Simulation summary

Task: estimate the rev-vdW-DF2 result for COOH on Cp-precovered Ru(0001) (1.3 Cp/nm²) (surface cell area 1.59 nm²).
Answer: net Bader charge on the adsorbate -0.48 e, work function change on adsorption 0.14 eV and highest harmonic wavenumber of the adsorbate 3512 cm-1

Q: What does rev-vdW-DF2 give for CH2N adsorbate on the silicon-terminated (112) face of tetragonal-phase WSi2?
A: The net Bader charge on the adsorbate is -1.97 e, the work function change on adsorption (one adsorbate per 1.24 nm²) is -0.26 eV and the highest harmonic wavenumber of the adsorbate is 2980 cm-1.

Q: What does rev-vdW-DF2 give for I-precovered Ir(111) (6.8 I per nm²) with adsorbed H2 (surface cell area 1.03 nm²) (remark: an adsorbed state may be short-lived)?
A: The net Bader charge on the adsorbate is -0.01 e, the work function change on adsorption is -0.03 eV and the highest harmonic wavenumber of the adsorbate is 4276 cm-1.

Task: estimate the rev-vdW-DF2 result for a single Cl atom bound to the Ni/Si-terminated NiSi(111) slab already bearing 10.4 O adatoms per nm² (surface cell area 1.16 nm²) (remark: the surface itself rearranges; the layer rearranges into a lower form than its reference; an adsorbed state may be short-lived; the layer has a lower arrangement that the search missed; the search may have missed a lower arrangement of the layer; may include a further rebuilding of the surface).
Answer: net Bader charge on the adsorbate -0.71 e, work function change on adsorption 0.31 eV and highest harmonic wavenumber of the adsorbate 339 cm-1

Task: estimate the r2SCAN+rVV10 result for SiH2(NHtBu)2 adsorbed on bare anatase TiO2(101) (molecular adsorption, coverage 0.52 nm⁻²) (remark: at best metastable, as a reacted form is lower in r2SCAN+rVV10).
Answer: net Bader charge on the adsorbate 0.19 e and vacuum level shift on adsorption -0.84 eV

Task: estimate the rev-vdW-DF2 result for Mo(CO)6 on Si-terminated tetragonal MoSi2(112) with 2.4 preadsorbed Cl atoms per nm² (surface cell area 1.65 nm²).
Answer: net Bader charge on the adsorbate -0.06 e, work function change on adsorption -0.09 eV and highest harmonic wavenumber of the adsorbate 2096 cm-1

Q: What does rev-vdW-DF2 give for SiHF2/Mo(321)?
A: The net Bader charge on the adsorbate is -0.75 e, the work function change on adsorption (one adsorbate per 1.11 nm²) is 0.29 eV and the highest harmonic wavenumber of the adsorbate is 1459 cm-1.

Task: estimate the rev-vdW-DF2 result for CF3/Co(0001).
Answer: net Bader charge on the adsorbate -0.48 e, work function change on adsorption (one adsorbate per 0.85 nm²) 0.49 eV and highest harmonic wavenumber of the adsorbate 962 cm-1

Q: What does r2SCAN+rVV10 give for WF6 on the bare tantalum (110) surface (molecular adsorption, coverage 0.81 nm⁻²) (remark: at best metastable, as a reacted form is lower in r2SCAN+rVV10)?
A: The net Bader charge on the adsorbate is -1.41 e, the work function change on adsorption is 0.28 eV and the magnitude of the adsorbate's Hirshfeld spin moment is 1.61 μB.

Q: What does r2SCAN+rVV10 give for HfCp2Cl2 adsorbed on bare Cu(111) (molecular adsorption, coverage 1.14 nm⁻²)?
A: The net Bader charge on the adsorbate is -0.03 e and the work function change on adsorption is -0.94 eV.

Task: estimate the r2SCAN+rVV10 result for Al(iPr)3 adsorbed on hydroxylated α-Al2O3(0001), with 15.3 bridging OH per nm² (molecular adsorption, coverage 0.73 nm⁻²).
Answer: net Bader charge on the adsorbate 0.04 e and vacuum level shift on adsorption 0.89 eV

Q: What does r2SCAN+rVV10 give for EtNH2 adsorbed on bare Rh(111) (coverage 1.01 per nm², intact)?
A: The net Bader charge on the adsorbate is 0.17 e and the work function change on adsorption is -1.18 eV.

Task: estimate the r2SCAN+rVV10 result for hydrogen adatom on fluorine-terminated silicon (100)-(2×1) with one fluorine atom on each dimer atom (adsorbate loading of 0.85 per nm²) (remark: a bond of the surface opens).
Answer: net Bader charge on the adsorbate -0.68 e, vacuum level shift on adsorption -0.18 eV and magnitude of the adsorbate's Hirshfeld spin moment 0.02 μB

Q: What does r2SCAN+rVV10 give for MoO2Cl2/wz-ZnO(10-10), hydroxylated (terminal OH: 3.0 nm⁻², bridging OH: 3.0 nm⁻², H2O: 3.0 nm⁻²) (molecular adsorption, coverage 0.75 nm⁻²) (remark: at best metastable, as a reacted form is lower in r2SCAN+rVV10; a bond of the surface opens)?
A: The net Bader charge on the adsorbate is -0.26 e and the vacuum level shift on adsorption is 1.04 eV.

Task: estimate the r2SCAN+rVV10 result for H2O on an initially clean (100) surface of Si0.5Ge0.5 with tilted (buckled) dimers in a p(2×2) arrangement (molecular adsorption, coverage 0.82 nm⁻²) (remark: one random arrangement of the alloy).
Answer: net Bader charge on the adsorbate -0.04 e and vacuum level shift on adsorption -0.58 eV

Q: What does rev-vdW-DF2 give for CHNH2 adsorbed on Al/Co-terminated CoAl(110) (remark: some starts fell apart, so it may be short-lived)?
A: The net Bader charge on the adsorbate is -0.56 e, the work function change on adsorption (one adsorbate per 0.91 nm²) is -0.85 eV and the highest harmonic wavenumber of the adsorbate is 3385 cm-1.

Q: What does rev-vdW-DF2 give for Cu(dmap)2 adsorbed on Al-terminated θ-CuAl2(001) precovered with 5.5 CH3 per nm² (1.83 nm² cell, dmap: 1-dimethylamino-2-propoxide) (remark: the surface itself rearranges; the layer rearranges into a higher form than its reference, and a lower one may exist)?
A: The net Bader charge on the adsorbate is -2.19 e, the work function change on adsorption is -0.96 eV and the highest harmonic wavenumber of the adsorbate is 3061 cm-1.

Task: estimate the r2SCAN+rVV10 result for adsorbed TaCl5 on alpha-quartz SiO2(0001), 9.7 geminal SiOH/nm² (molecular adsorption, coverage 0.70 nm⁻²).
Answer: net Bader charge on the adsorbate -0.04 e and vacuum level shift on adsorption 0.22 eV

Q: What does r2SCAN+rVV10 give for OH adsorbed on hydroxylated rutile SnO2(110), with 4.7 terminal OH and 4.7 bridging OH per nm² (molecular adsorption, coverage 0.78 nm⁻²) (remark: at best metastable, as a reacted form is lower in r2SCAN+rVV10)?
A: The net Bader charge on the adsorbate is -0.20 e, the vacuum level shift on adsorption is -0.05 eV and the magnitude of the adsorbate's Hirshfeld spin moment is 0.67 μB.

Q: What does rev-vdW-DF2 give for CH2(ads) on Si-terminated TiSi2(111), C54 phase?
A: The net Bader charge on the adsorbate is -1.33 e, the work function change on adsorption (one adsorbate per 1.36 nm²) is -0.21 eV and the highest harmonic wavenumber of the adsorbate is 3016 cm-1.

Q: What does r2SCAN+rVV10 give for atomic O on NH2/NH-covered β-Si3N4(10-10) (4.5 and 4.5 per square nanometre, respectively) (adsorbate loading of 0.76 per nm²) (remark: at best metastable, as a reacted form is lower in r2SCAN+rVV10; a bond of the surface opens)?
A: The net Bader charge on the adsorbate is -1.04 e, the vacuum level shift on adsorption is -0.08 eV and the magnitude of the adsorbate's Hirshfeld spin moment is 0.00 μB.

Q: What does rev-vdW-DF2 give for cyclo[CH2CH2CH2CHCHCH] adsorbed on Ru/Si-terminated CsCl-type RuSi(110)?
A: The net Bader charge on the adsorbate is -0.22 e, the work function change on adsorption (one adsorbate per 0.97 nm²) is -0.79 eV and the highest harmonic wavenumber of the adsorbate is 3040 cm-1.

Q: What does r2SCAN+rVV10 give for adsorbed O atom on the bare (110) surface of tungsten (adsorbate loading of 0.88 per nm²)?
A: The net Bader charge on the adsorbate is -1.17 e, the work function change on adsorption is -0.02 eV and the magnitude of the adsorbate's Hirshfeld spin moment is 0.00 μB.

Task: estimate the r2SCAN+rVV10 result for Zr(NMe2)4 adsorbed on bare monoclinic ZrO2(-111) (molecular adsorption, coverage 0.75 nm⁻²) (remark: at best metastable, as a reacted form is lower in r2SCAN+rVV10).
Answer: net Bader charge on the adsorbate 0.10 e and vacuum level shift on adsorption -0.55 eV